Computed values

Crystal & Symmetry & Method & ΔH$_{mix}$ relative to HgTe (F$\bar{4}$3m) and HgS (F$\bar{4}$3m) [meV per atom] \\
\hline
ordered HgTe$_{0.5}$S$_{0.5}$ & P$\bar{4}$m2, No. 115 & PBE & 29.21 \\